Calculated properties

Task: estimate the LDA result for CsMg4Bi3 (space group P4/mmm).
Answer: mean atomic volume 31.7 Å³/atom

Task: estimate the HSE06 result for monoclinic Ca<sub>2</sub>PdPtH<sub>8</sub> (space group #12).
Answer: calculated E<sub>g</sub> (direct) 2.708 eV

Task: estimate the rev-vdW-DF2 result for Zr3TaC2N2 (space group R-3m).
Answer: mean atomic volume 11.9 Å³/atom

Task: estimate the RPA@r2SCAN result for orthorhombic NbNi<sub>2</sub> (space group #63).
Answer: formation energy from the elements -0.23 eV atom⁻¹

Q: What does optB88-vdW give for tetragonal Zr<sub>2</sub>PbO<sub>2</sub> (space group #139)?
A: The calculated band gap is 0.00 eV.

Task: estimate the LDA result for hexagonal ordered Si<sub>0.5</sub>Ge<sub>0.5</sub> (space group #187) (+0.5% biaxial strain in the (0001) plane).
Answer: mean atomic volume 21.1 Å³/atom

Task: estimate the HISS result for ZnGa2SnN4 (space group I-4).
Answer: calculated band gap 2.73 eV

Q: What does vdW-DF-C09 give for cubic CaHfIrAl (space group #216)?
A: The mean atomic volume is 17.6 Å³/atom.